{"formula": "beryllium- and silicon-codoped wurtzite AlN, with 16.7% and 16.7% of cation sites occupied, respectively", "case": "single-domain, fully relaxed Al32Be8Si8N48 supercell, one special quasi-random structure", "xc": "r²SCAN+rVV10", "clamped-ion piezoelectric constant e33 [C/m²]": -0.48, "internal-strain part of the piezoelectric constant e33 [C/m²]": 1.75, "clamped-ion elastic constant C33 [GPa]": 510}
{"formula": "wurtzite GaN doped with 33.3% La on the cation sites", "case": "single-domain, fully relaxed Ga32La16N48 supercell, one special quasi-random structure", "xc": "r²SCAN+rVV10", "clamped-ion piezoelectric constant e33 [C/m²]": -1.01, "internal-strain part of the piezoelectric constant e33 [C/m²]": 2.06, "clamped-ion elastic constant C33 [GPa]": 308}
{"formula": "indium- and gadolinium-codoped wurtzite AlN, with 16.7% and 16.7% of cation sites occupied, respectively", "case": "single-domain, fully relaxed Al32In8Gd8N48 supercell, one special quasi-random structure", "xc": "r²SCAN+rVV10", "clamped-ion piezoelectric constant e33 [C/m²]": -0.60, "internal-strain part of the piezoelectric constant e33 [C/m²]": 2.12, "clamped-ion elastic constant C33 [GPa]": 385}
{"formula": "Pca21-phase ZrO2 with lanthanum on 6.25% of its cation sites, 1.56% of its O sites vacant to compensate and a further 1.56% vacant without compensation", "case": "zero stress, single Zr30La2O62 SQS, single domain, axis 1 ∥ long axis, axis 3 ∥ P (fluorite reference)", "xc": "r²SCAN+rVV10", "remark": "the gap is narrow, which makes responses unsure", "clamped-ion piezoelectric constant e33 [C/m²]": 0.58, "internal-strain part of the piezoelectric constant e33 [C/m²]": -2.38, "clamped-ion elastic constant C33 [GPa]": 401}
{"formula": "zinc- and titanium-codoped wurtzite AlN, with 25% and 25% of cation sites occupied, respectively", "case": "single-domain, fully relaxed Al24Zn12Ti12N48 supercell, one special quasi-random structure", "xc": "r²SCAN+rVV10", "clamped-ion piezoelectric constant e33 [C/m²]": -0.84, "internal-strain part of the piezoelectric constant e33 [C/m²]": 2.43, "clamped-ion elastic constant C33 [GPa]": 399}
{"formula": "Y–Ge co-doped polar o-phase Hf0.5Zr0.5O2 (Pca2_1) with Y on 6.25% and Ge on 3.12% of cation sites, compensated by vacancies on 1.56% of O sites", "case": "zero stress, single Zr15Hf14Y2GeO63 SQS, single domain, axis 1 ∥ long axis, axis 3 ∥ P (fluorite reference)", "xc": "r²SCAN+rVV10", "remark": "functionals disagree widely", "clamped-ion piezoelectric constant e33 [C/m²]": 0.58, "internal-strain part of the piezoelectric constant e33 [C/m²]": -1.76}
{"formula": "Si- and Sn-codoped o-HfO2 (Pca2₁), Si at 3.12% and Sn at 3.12% of the cation sublattice", "case": "zero stress, single Hf30SiSnO64 SQS, single domain, axis 1 ∥ long axis, axis 3 ∥ P (fluorite reference)", "xc": "r²SCAN+rVV10", "clamped-ion piezoelectric constant e33 [C/m²]": 0.57, "internal-strain part of the piezoelectric constant e33 [C/m²]": -2.31, "clamped-ion elastic constant C33 [GPa]": 460}
{"formula": "wurtzite AlN with Lu on 8.33% of the cation sites", "case": "(0001) film at +2% biaxial strain, one quasi-random Al44Lu4N48 cell, single domain", "xc": "r²SCAN+rVV10", "clamped-ion piezoelectric constant e33 [C/m²]": -0.34, "internal-strain part of the piezoelectric constant e33 [C/m²]": 2.49, "clamped-ion elastic constant C33 [GPa]": 408}